crystal; space group; theory; result; measured
Li₂CrTc₃O₈; R3m; r2SCAN+U; "electron density of states mass 5.8 m_e; effective density of conduction states at 300 K 3.5e+20 per cm³; distance to the next conduction band of its spin 0.00 eV; distance to the conduction bottom of the other spin 0.40 eV; hole mass 1.1 m_e; hole density of states mass 0.70 m_e"; -
Ag₂MgAlTe₄; I4̄; r2SCAN+rVV10; "interband ε2 (0.5 eV) 12; interband ε2 (0.75 eV) 7.8; interband ε2 (1 eV) 3.9; interband ε2 (1.25 eV) 2.7; interband ε2 (1.5 eV) 1.1; interband ε2 (2 eV) 0.98"; -
Rb₃CaCd₂F₉; P3̄m1; hybrid DFT (HSE06); calculated band gap 6.35 eV; -
MgCrSi₄O₁₀; P4/ncc; hybrid DFT (HSE06); calculated least direct gap 4.63 eV; -
Na₂BeTe₂; Ibam; r2SCAN+rVV10 shifted to the HSE06 gap; "refractive index at 589 nm (along a) 2.44; refractive index at 589 nm (along b) 2.46; refractive index at 589 nm (along c) 2.57"; -
Cs₄LiMn₃Br₁₂; Im3̄m; r2SCAN+U+rVV10; volume 30.5 Å³ per atom; -
cadmoindite (CdIn₂S₄); -; DFT (r2SCAN); "elastic constant (C11) 89.9 GPa; elastic constant (C12) 65.2 GPa; elastic constant (C44) 38.7 GPa"; C11 121.5 GPa (spinel, 300 K, Brillouin scattering), C12 24.6 GPa (spinel, 300 K, Brillouin scattering), C44 25.7 GPa (spinel, 300 K, Brillouin scattering)
Ti₈BiSb₂; C2/m; DFT (r2SCAN); "electrons per atom (filled shells, Sb 5s) 1.6; band centre from the Fermi level (filled shells, Sb 5s) -10.39 eV; electrons per atom (filled shells, Sb 5p) 3.8; band centre from the Fermi level (filled shells, Sb 5p) -3.77 eV"; -
Mg6In5Ge; P2/m; DFT (r2SCAN); "wavelength (dip in reflectance) 650 nm; reflectance (dip in reflectance) 69 %"; -
Rb₄K₃F₈; C2/m; DFT (r2SCAN); magnetic moment 0.06 μB per atom; -
AgFe₂I₆Cl₂; P3̄; r2SCAN+U+rVV10; "electrons per atom (filled shells, Cl 3p) 5.5; band centre from the Fermi level (filled shells, Cl 3p) -2.33 eV"; -
Cu₆GaAl; Pmm2; DFT (r2SCAN); "interband ε2 (3 eV) 12; interband ε2 (5 eV) 7.2"; -
AlB2-type YbB₂; -; DFT (r2SCAN); "electrons per atom (filled shells, Yb 5d) 1.9; band centre from the Fermi level (filled shells, Yb 5d) -3.91 eV; electrons per atom (filled shells, Yb 4f) 13.4; band centre from the Fermi level (filled shells, Yb 4f) -0.72 eV; electrons per atom (filled shells, B 2p) 2.4; band centre from the Fermi level (filled shells, B 2p) -2.97 eV"; -
La₂TlGe₂; P4/mbm; DFT (r2SCAN); "permittivity at 633 nm (ε1) 1.6; permittivity at 633 nm (ε2) 22"; -
SrCa₁₁; P6/mmm; DFT (r2SCAN); "plasma frequency 2.00 eV; rms Fermi velocity 2.80 ×10⁵ m/s; resistivity times mean free path 40.4 ×10⁻¹⁶ Ω m²; lowest plasma frequency 1.95 eV; highest plasma frequency 2.10 eV; resistivity times mean free path along best axis 34.1 ×10⁻¹⁶ Ω m²"; -
Sc₂Ir₅GeB₂; P4/mbm; DFT (r2SCAN); "electrons per atom (filled shells, Sc 3d) 1.8; band centre from the Fermi level (filled shells, Sc 3d) -3.36 eV; electrons per atom (filled shells, Ir 5d) 7.9; band centre from the Fermi level (filled shells, Ir 5d) -3.82 eV; electrons per atom (filled shells, Ge 4s) 1.4; band centre from the Fermi level (filled shells, Ge 4s) -10.38 eV"; -
Zr₄TiZn; Cmmm; DFT (r2SCAN); "states at the Fermi level per eV per atom of its element (Zr 4d) 0.76; states at the Fermi level per eV per atom of its element (Ti 3d) 0.80; states at the Fermi level per eV per atom of its element (Zn 3d) 0.012"; -
HgPdRh₂O₆; Cmmm; DFT (r2SCAN); "mean Bader charge (Hg) 1.04 e; mean Bader charge (Pd) 1.02 e; mean Bader charge (Rh) 1.63 e; mean Bader charge (O) -0.89 e"; -
AgReBr₆; R3̄; r2SCAN+rVV10; "states at the Fermi level per eV per atom of its element (Ag 4d) 0.23; states at the Fermi level per eV per atom of its element (Re 5d) 1.17; states at the Fermi level per eV per atom of its element (Br 4p) 0.33"; -
KLi₂BiCl₆; R3̄; r2SCAN+rVV10; volume 27.7 Å³ per atom; -
V3NiAl2C; Fd-3m; DFT (r2SCAN); "shear modulus 146 GPa; Young's modulus 353 GPa; Poisson ratio 0.21; density 5.55 g/cm³; hydrostatic bulk modulus 201 GPa; universal anisotropy index 0.01"; -
MnSO₃·3H₂O; P2₁2₁2₁; r2SCAN+U+rVV10; "energy above hull 30 meV/atom; density 2.47 g/cm³"; MnSO3(H2O)3 (gravegliaite, Pnma): density 2.39 g/cm³ (single crystal, calculated from X-ray cell)
ZrCoPt₂; P4/mmm; DFT (r2SCAN); "plasma frequency 2.98 eV; rms Fermi velocity 4.37 ×10⁵ m/s; resistivity times mean free path 32.1 ×10⁻¹⁶ Ω m²; lowest plasma frequency 2.49 eV; highest plasma frequency 3.19 eV; resistivity times mean free path along best axis 26.1 ×10⁻¹⁶ Ω m²"; -
CsKPaCl₆; P3̄1c; r2SCAN+rVV10; magnetisation 0.037 T; -
La₂Rh₃CuGe₄; P4̄m2; DFT (r2SCAN); "quadrupole coupling size (Cu) 11.2 MHz; highest NQR line (Cu) 5.61 MHz"; -
ZnFeSn₂O₆; P1; r2SCAN+U; "electron mass (at 12° from [1−11]) 0.25 m_e; electron mass (across that direction) 0.26 m_e"; -
FeSi₄P₄; P1; r2SCAN + SOC; "valence spin splitting 1 meV; conduction spin splitting 9 meV"; -
Ca₂NpVO₆; P2₁/c; r2SCAN+U; "electrons per atom (filled shells, Np 6d) 1.7; band centre from the valence band top (filled shells, Np 6d) -4.93 eV; electrons per atom (filled shells, Np 5f) 3.7; band centre from the valence band top (filled shells, Np 5f) -2.33 eV; electrons per atom (filled shells, V 3d) 3.1; band centre from the valence band top (filled shells, V 3d) -2.49 eV"; -
SrCoF₄; Ama2; r2SCAN+U; "nearest neighbours (Co–F) 1.96 Å; nearest neighbours (Sr–F) 2.47 Å"; -
Sc₆Au₅; Immm; DFT (r2SCAN); resistivity times mean free path along worst axis 22.9 ×10⁻¹⁶ Ω m²; -
Nb₃C₂S; P6₃/mmc; DFT (r2SCAN); mean interband ε2 from 800 to 2500 nm 58; -
Li₃Nb₆O₁₁; P3̄m1; DFT (r2SCAN); "bulk over shear modulus 1.88; longitudinal sound speed 6.27 km/s; transverse sound speed 3.50 km/s; mean sound speed 3.90 km/s; Debye temperature 512 K; minimum lattice thermal conductivity 1.4 W/(m K)"; -